DFT results

* ErNaP<sub>2</sub>S<sub>6</sub> in #163: r2SCAN+rVV10 bulk modulus 24 GPa
* AlAgP<sub>2</sub>S<sub>6</sub> in #5: r2SCAN+rVV10 bulk modulus 36 GPa